Computed values

Q: What does r²SCAN give for ordered Sr₀.₄Ca₀.₆O (space group Immm)?
A: The heat of formation is -3.09 eV/atom.

Q: What does r²SCAN give for TiY₂CaO₆ (space group Cmcm)?
A: The density is 4.56 g/cm^3 and the E_coh is 6.72 eV/atom.

Q: What does r²SCAN+rVV10 give for Rh₃MnSb₄ (space group C2/m)?
A: The max. atomic moment is 3.74 μ_B, the saturation magnetization is 0.00 T, the absolute DOS spin polarization at E_F is 0.00 % and the energy of the lowest non-ferromagnetic order relative to the ferromagnetic state is -39 meV per magnetic atom.

Q: What does PBEsol against the same structure relaxed again give for β-B₂O₃ (compare: structure)?
A: The PBEsol energy above the lower-energy polymorph reported for this attempt is -33 meV atom⁻¹.

Q: What does r²SCAN give for W₂In₃O₁₀ (space group I222)?
A: The theoretical E_g (direct) is 2.06 eV.

Q: What does r²SCAN give for GaMn₂Hf₃N (space group Imma)?
A: The heat of formation is -0.83 eV/atom.

Task: estimate the r²SCAN result for HfBa₂OS₃ (space group P4/nmm).
Answer: density 5.26 g/cm^3, formation energy ΔE_cp relative to the most competing phases 231 meV atom⁻¹ and E_coh 5.57 eV/atom

Task: estimate the r²SCAN result for NbZrN₂ (space group R3̄m).
Answer: heat of formation -1.54 eV/atom

Task: estimate the r²SCAN+D4 result for VTe₂ (space group P3̄m1).
Answer: G 18 GPa and elastic modulus 45 GPa

Q: What does r²SCAN give for Sn₃In₂RuNb (space group Cmce)?
A: The density is 8.07 g/cm^3, the formation energy ΔE_cp relative to the most competing phases is 126 meV atom⁻¹, the E_coh is 3.95 eV/atom and the electronic density of states at the Fermi level N(E_F) is 0.47 per eV per atom.

Q: What does r²SCAN+U give for Fe₂Co₃Ca₃O₁₂ (space group I4₁/acd)?
A: The G is 70 GPa and the elastic modulus is 179 GPa.

Task: estimate the r²SCAN result for Zn₅AgC₃ (space group Pc).
Answer: magnetic moment per atom 0.00 μB per atom

Q: What does r²SCAN+rVV10 give for SbSiTe₄ (space group P3̄)?
A: The atomic volume is 33.8 A^3/atom.

Q: What does r²SCAN give for LuFe (space group Cmcm)?
A: The heat of formation is 0.07 eV/atom.

Task: estimate the r²SCAN+rVV10 result for Cu₂Te (space group C2/m) (no spin).
Answer: density 7.52 g/cm^3, E_coh 3.64 eV/atom and electronic density of states at the Fermi level N(E_F) 0.228 per eV per atom
When Cu2Te (phase not stated) is measured, the density is 7.27 g/cm³ and the cohesive energy is 3.18 eV per atom (heats of formation).

Q: What does r²SCAN+rVV10 give for Bi₂Sb₂TeSe₅ (space group Pm)?
A: The G is 20 GPa and the elastic modulus is 50 GPa.

Task: estimate the r²SCAN+rVV10 result for Th2N2Te (space group I4/mmm).
Answer: magnetic moment per atom 0.00 μB per atom

Task: estimate the r²SCAN+rVV10 result for NbRhF₈ (space group P222₁).
Answer: heat of formation -2.74 eV/atom

Q: What does r²SCAN+rVV10 give for Rh₂OS₂ (space group P2₁/c)?
A: The magnetic moment per atom is 0.00 μB per atom.

Q: What does r²SCAN give for MgS (space group P4₂/mmc)?
A: The theoretical energy gap is 1.68 eV.

Q: What does r²SCAN give for a (011)-oriented PdMn₆Ta surface (space group Amm2)?
A: The specific surface energy is 1.94 J/m2.

Task: estimate the r²SCAN+rVV10 result for FeScAlCrTe6 (space group Cm).
Answer: max. atomic moment 3.40 μ_B, saturation magnetization 0.00 T and energy of the lowest non-ferromagnetic order relative to the ferromagnetic state -127 meV per magnetic atom

Q: What does r²SCAN+rVV10 give for LaCuSiTe4 (space group P32)?
A: The atomic volume is 30.3 A^3/atom.

Task: estimate the r²SCAN result for a (210)-oriented AlHfMn₂ surface (space group Fm3̄m) (remark: perhaps lowered by a distortion).
Answer: specific surface energy 1.79 J/m2

Q: What does r²SCAN+rVV10 give for HfPtTeSe₆ (space group P2/m)?
A: The density is 6.66 g/cm^3, the formation energy ΔE_cp relative to the most competing phases is 34 meV atom⁻¹ and the E_coh is 4.14 eV/atom.

Task: estimate the r²SCAN result for NiCo₂ (space group Fd3̄m).
Answer: density 8.63 g/cm^3, formation energy ΔE_cp relative to the most competing phases 233 meV atom⁻¹, E_coh 4.49 eV/atom and electronic density of states at the Fermi level N(E_F) 0.82 per eV per atom

Task: estimate the r²SCAN+U result for RuTiScO₆ (space group P312).
Answer: magnetic moment per atom 0.00 μB per atom

Task: estimate the r²SCAN+rVV10 result for Se (space group P3̄m1).
Answer: density 5.48 g/cm^3 and E_coh 2.51 eV/atom
In experiments on Se (P3121), the cohesive energy is 227.2 kJ/mol (sublimation enthalpy to atoms). In experiments on Se (metallic, P3121), the density is 4.79 g/cm³ (298 K).

Q: What does r²SCAN give for SrZnGa2S5 (space group P212121)?
A: The theoretical E_g (direct) is 2.95 eV.

Task: estimate the r²SCAN result for RuNpMgO₆ (space group P1̄) (remark: the magnetic order is undecided).
Answer: magnetic moment per atom 0.07 μB per atom

Q: What does r²SCAN give for MnTa₇Ti₄ (space group P4₂/mmc)?
A: The G is 33 GPa and the elastic modulus is 92 GPa.

Q: What does r²SCAN+U give for RuV2O6 (space group P21/c)?
A: The density is 5.55 g/cm^3, the formation energy ΔE_cp relative to the most competing phases is 42 meV atom⁻¹ and the electronic density of states at the Fermi level N(E_F) is 0.14 per eV per atom.